Simulation summary

SiGe (F-43m) with Ga on 1.56% of the Si sites (3.7×10²⁰ cm⁻³), ordered alloy, periodic array of neutral dopants, at the undoped r2SCAN lattice, no spin-orbit coupling
functional: r2SCAN
remark: not checked against measurements
Fermi velocity relative to that of the undoped band, corrected for supercell zone folding: 0.98
unfolded spectral weight at the Fermi wave vector kF: 94 %
Ga-derived fraction of the band at the Fermi level EF: 2.8 %
host band weight on the substitution site before doping (at the Fermi surface): 0.6 %

Si2H6 on the mixed nickel/silicon-terminated NiSi (111) surface
functional: rev-vdW-DF2
remark: some starts fell apart, so it may be short-lived
ΔZPE_ads: 0 eV
q_ads (Bader): -0.02 e
ΔΦ (after minus before adsorption) at one adsorbate per 1.16 nm²: -0.26 eV
wavenumber of the stiffest harmonic adsorbate mode: 2146 cm^-1

a-InGaZnO (In:Ga:Zn = 3:2:1), O atom (bonded to 4 In; 3.81 Å from the defect) at an O vacancy holding one H (charge +1; as H on metal; the missing O was bonded to 2 In and 2 Ga; nearest metals Ga at 2.1 Å, In at 2.2 Å, In at 2.2 Å, Ga at 2.4 Å and In at 3.5 Å)
functional: r2SCAN
remark: such values missed their lab check; a learned potential made the glass; the sign means little, as η is near 1
¹⁷O quadrupole coupling constant (C_Q): -1.95 MHz
η (EFG): 0.93

gaseous RuMe⁻, triplet, anion of: methylruthenium
functional: ωB97X-D3(BJ)
Hirshfeld charge on Ru: -0.58 e
methyl ligand charge (Hirshfeld): -0.42 e
Hirshfeld spin population on the Ru atom: 1.98
Hirshfeld spin population on the methyl ligand: 0.02

B–Ta pair (neutral atoms, isolated), lowest electronic state found, unrestricted calculation
functional: scalar-relativistic r2SCAN
twice the total spin projection (2S_z) at 0.15 Å: 2
twice the total spin projection (2S_z) at 0.2 Å: 2
twice the total spin projection (2S_z) at 0.4 Å: 2
twice the total spin projection (2S_z) at 0.45 Å: 2
twice the total spin projection (2S_z) at 0.5 Å: 2
twice the total spin projection (2S_z) at 0.6 Å: 2

monoclinic HfO2 [P21/c], C on O's site next to interstitial F, charge 0, spin 1/2, on the O site with 3 Hf at a mean 2.08 Å, about C1 symmetry, nucleus: C with 1 O at 1.44 Å and 3 Hf at 2.21 to 2.53 Å, part of the defect and with the most spin
functional: r2SCAN on HSE06 geometries
remark: a lower, rearranged state exists; in a test radical the isotropic part was over 25% off the all-electron value
isotropic ¹³C hyperfine coupling constant: 134 MHz
dipolar part of the ¹³C hyperfine interaction, (A∥ − A_iso)/2: 65.6 MHz

melt-quenched amorphous InGaZnO4 (quench rate 270 K/ps), O atom (bonded to 1 Ga and 3 Zn; 3.93 Å from the defect) at interstitial H (charge +1; as a hydroxyl; nearest metals Ga at 2.3 Å, Zn at 2.5 Å, Zn at 2.7 Å, In at 2.8 Å and In at 3.5 Å)
functional: LAK on r2SCAN geometries
remark: such values missed their lab check; a learned potential made the glass; includes a lasting rearrangement of the glass
¹⁷O quadrupole coupling constant (C_Q): -2.74 MHz

clean (100)-oriented TiN surface, reaction SiH2I2 → SiH2I* + I* at a full inhibitor layer of butanethiol (bound by BuSH → C4H9S* + ½ H2; 5.6 per nm²), less one molecule per cell,, lateral cell area: 1.78 nm²
functional: rev-vdW-DF2//r2SCAN+rVV10
remark: not checked against measurements; the reference layer relaxed to a lower form; the top may be a constrained point on the way into the layer
apparent activation energy relative to the separated reactants: 0.03 eV

SiH3 on Si/Rh(111) at an Si precoverage of 9.9 atoms/nm², simulation cell of 1.01 nm² in the surface plane
functional: rev-vdW-DF2
shortest bond from adsorbate Si to surface Si: 2.35 Å
r(Si–H) within the adsorbate: 1.49 Å

h-Al2Ti, cell chosen so that a < b
functional: LAK
remark: not checked against measurements
ballistic conductance per unit area across the (111) plane: 0.417 ×10¹⁵ S/m²
⟨G/A⟩ in the ballistic limit, averaged over all plane normals: 0.399 ×10¹⁵ S/m²

wurtzite GaN, Si incorporated on the Ga sublattice, trigonal C_3v center, charge q = +1
functional: r2SCAN
average distance between the defect Si atom and 4 neighboring N atoms: 1.782 Å
total spin moment m_spin: 0 μ_B

P(NH2)2⁺ + NH2⁻ channel in the electron-impact ion-pair dissociation of gas-phase P(NH2)3
functional: B2GP-PLYP-D3(BJ)//ωB97X-D3(BJ)
remark: not checked against measurements
Eth (thermochemical, 0 K): 8.78 eV